WMoSe2S2 (P-6m2); r2SCAN+rVV10; mean electron mass: 0.64 electron masses
Ba3ZrS5 (I4/mcm); r2SCAN+rVV10; mean electron mass: 1.30 electron masses
NaYMgCl6 (P-31c); r2SCAN+rVV10; mean electron mass: 2.80 electron masses
hexagonal Ga2S3 (P6_1); r2SCAN; mean electron mass: 0.30 electron masses
KCaAsO4 (Cmcm); r2SCAN; mean electron mass: 0.49 electron masses
Na3Al(HPO4)(PO4)(OH) (C2/m); r2SCAN; mean electron mass: 0.53 electron masses
Tl2Pt3SnS6 (P-3m1); r2SCAN; mean electron mass: 0.41 electron masses
Cs2ZnGeS4 (Fddd); r2SCAN+rVV10; mean electron mass: 0.58 electron masses
Cs3LiCr2Br9 (P-3m1); r2SCAN+U+rVV10; mean electron mass: 0.53 electron masses
MnHf(SO4)3 (R3c); r2SCAN+U; mean electron mass: 3.60 electron masses
K3Ca2NbO6 (C2/m); r2SCAN; mean electron mass: 1.30 electron masses
CaSn2O5 (P-1); r2SCAN; mean electron mass: 0.34 electron masses
AcSbBr6 (C2/m); r2SCAN+rVV10; mean electron mass: 0.44 electron masses
Ba2SiSe4 (Pnma); r2SCAN+rVV10; mean electron mass: 0.57 electron masses
C9H14N3O10S3Sm (P-1); r2SCAN+rVV10; mean electron mass: 12.00 electron masses
RbNa2VCl6 (R3); r2SCAN+U+rVV10; mean electron mass: 11.00 electron masses
Zn2(O2)F4 (C2/m); r2SCAN+rVV10; mean electron mass: 7.30 electron masses
Mg30FeSnO32 (P4/mmm); r2SCAN+U; mean electron mass: 3.10 electron masses
Gd2Ge2O7 (P1); r2SCAN; mean electron mass: 0.67 electron masses
Rb4Ge(P2S6)2 (C2/c); r2SCAN+rVV10; mean electron mass: 2.50 electron masses
K2PbO2 (P-1); r2SCAN; mean electron mass: 0.86 electron masses
Cs3Rb2KF6 (C2/m); r2SCAN; mean electron mass: 0.46 electron masses
Na6NiO4 (Cc); r2SCAN+U; mean electron mass: 0.36 electron masses
Ba2CeSbO6 (C2/m); r2SCAN+U; mean electron mass: 2.80 electron masses
K3Ir2H9 (P6_3/mmc); r2SCAN; mean electron mass: 1.10 electron masses
Na3Pm2TmSe6 (C2/m); r2SCAN+rVV10; mean electron mass: 0.50 electron masses
NaGaUCl6 (P-31c); r2SCAN+U; mean electron mass: 28.00 electron masses
Tl3WBr2Cl6 (P-1); r2SCAN+U+rVV10; mean electron mass: 1.40 electron masses
C11H9Cl2N3O4 (P-1); r2SCAN+rVV10; mean electron mass: 2.60 electron masses
RbAgIBr6 (Imm2); r2SCAN+rVV10; mean electron mass: 1.90 electron masses
RbBiCl4 (C2/c); r2SCAN+rVV10; mean electron mass: 4.10 electron masses
Ra2CuCl6 (P21/c); r2SCAN+rVV10; mean electron mass: 33.00 electron masses